6H-BaFeO3 (P63/mmc) by optB88-vdW+U → density of states within about 0.4 eV of the Fermi level 0.202 states/eV per atom, spin polarisation near the Fermi level 95.86 %, largest spin moment on one atom 4.189 μB
rhombohedral CaNbO3 (R3c) by MACE-MPA-0 (machine-learned potential) → elastic constant C44 80.65 GPa, Poisson's ratio (Hill average) 0.332, longitudinal speed of sound in a polycrystal 7.479 km/s, transverse speed of sound in a polycrystal 3.748 km/s, elastic Debye temperature 534.7 K
monoclinic Ti4Pt4Ge3Si (Cm) by r2SCAN → lattice constant a 13.90 Å, lattice constant b 4.190 Å, lattice constant c 7.261 Å
Y2Mn2ReNiSi4 (I-4) by SevenNet-l3i5 (machine-learned potential) → bulk modulus 133 GPa
trigonal LiRaFeF6 (P312) by HSE06 → calculated widest gap near the Fermi level 5.328 eV, calculated gap between filled and empty levels 5.328 eV, largest spin moment on one atom 4.262 μB
rhombohedral Co4Ga3Ge (R3) by r2SCAN → lattice constant a 6.540 Å, lattice constant c 7.890 Å
orthorhombic NaLiTe (Pnma), (010)-oriented surface, 11.4 Å film by r2SCAN → ionization potential 4.86 eV
Sc2Pt4AlSi (Amm2), (010) surface, 8.8 Å film by HSE06 → density of states within about 0.2 eV of the Fermi level 0.305 states/eV per atom